Calculated properties

* orthorhombic CaCoIn2 (Cmcm), using the CaIrIn2 cell parameters: r²SCAN DOS near EF (about ±0.2 eV) 0.773 states/eV per atom
* rhombohedral Li2BaCd2Ge2 (R-3m), under uniaxial strain of -2% in the [1-100] direction: AM05 DOS near EF (about ±0.2 eV) 0.261 states/eV per atom
* tetragonal BaCe4Y4 (I4/mmm): r²SCAN DOS near EF (about ±0.2 eV) 2.109 states/eV per atom, polycrystalline shear modulus in the Voigt-Reuss-Hill approximation 18.86 GPa, VRH-averaged elastic modulus E 46.76 GPa, elastic stiffness coefficient c11 65.54 GPa, elastic stiffness coefficient c12 1.53 GPa, elastic stiffness coefficient c13 23.01 GPa
* tetragonal TiNb2Al (P42/mmc): r²SCAN DOS near EF (about ±0.2 eV) 1.269 states/eV per atom
* monoclinic RuNi2Cu3 (Pm), -1% isotropic strain within the (010) plane: r²SCAN DOS near EF (about ±0.2 eV) 0.946 states/eV per atom, total energy per atom referenced to zero strain 2.769 meV/atom, ⟨σ∥⟩ (tension positive) -3.972 GPa
* monoclinic ordered Ag3Al0.5In1.5 (Cm): LDA (remark: doubtful) DOS near EF (about ±0.2 eV) 0.302 states/eV per atom
* hexagonal ZrIrPb (P-62m): LDA DOS near EF (about ±0.2 eV) 0.215 states/eV per atom
* monoclinic Ti6Si2BC (C2/m): r²SCAN+rVV10 DOS near EF (about ±0.2 eV) 0.617 states/eV per atom
* ε-titanium monoxide: vdW-DF3-opt1 (remark: doubtful: the average over energy may be far from the value at the Fermi level itself, and can even change the other way) DOS near EF (about ±0.2 eV) 0.157 states/eV per atom
* tetragonal Mn2Al (I4/mmm), -0.5% isotropic strain within the (110) plane: WC DOS near EF (about ±0.2 eV) 0.936 states/eV per atom, mean carrier speed at the Fermi energy 2.153 10⁵ m/s
* HfPd2Co (P4/mmm): PBEsol DOS near EF (about ±0.2 eV) 0.710 states/eV per atom, mean carrier speed at the Fermi energy 2.383 10⁵ m/s, spin polarization near the Fermi level -82.25 %, max. atomic spin moment ms 0.808 μB, magnetocrystalline anisotropy per atom (positive favours an easy axis over an easy plane) -0.028 meV/atom, MCA energy density (+ easy axis, − easy plane) -0.313 MJ/m³
* orthorhombic NbFeIrNi (Pmmm), -1.5% isotropic strain within the (001) plane: SCAN+rVV10 DOS near EF (about ±0.2 eV) 0.408 states/eV per atom, mean carrier speed at the Fermi energy 4.566 10⁵ m/s, spin polarization near the Fermi level -56.82 %, max. atomic spin moment ms 2.194 μB
* rhombohedral Pb2Sn2MgS5 (R3m): LDA DOS near EF (about ±0.2 eV) 0.018 states/eV per atom
* hexagonal TmZnSn (P63/mmc): PBEsol DOS near EF (about ±0.2 eV) 2.926 states/eV per atom, spin polarization near the Fermi level -90.05 %, max. atomic spin moment ms 1.272 μB
* tetragonal Ca2FePbO6 (I4/m), using the Sr2FePbO6 cell parameters: r²SCAN DOS near EF (about ±0.2 eV) 0.026 states/eV per atom, spin polarization near the Fermi level 17.32 %, max. atomic spin moment ms 3.358 μB
* trigonal Mg6Ag2Ga (P-3m1): HSE06 DOS near EF (about ±0.2 eV) 0.241 states/eV per atom